- amorphous In-Ga-Zn-O (In:Ga:Zn = 4:1:1), Ga atom (with a share of the trapped electrons; neighbours O at 1.86, 1.91 and 1.96 Å; nearest metal In at 2.78 Å; 4.8 Å from the defect) at an O vacancy holding one H (charge -1; as H on metal; the missing O was bonded to 3 In; nearest metals In at 2.0 Å, In at 2.1 Å, In at 2.3 Å, In at 3.1 Å and In at 3.3 Å): r²SCAN ΔSCF (remark: not checked against measurements; a learned potential made the glass; metals trap two of the electrons, and in HSE06 such forms are almost never as stable as charge +1; includes a lasting rearrangement of the glass; without the cell's charged background, about 0.2 eV higher per unit of positive charge) Ga 2p chemical shift in binding energy, referenced to the average of all Ga sites in the defect-free film -0.20 eV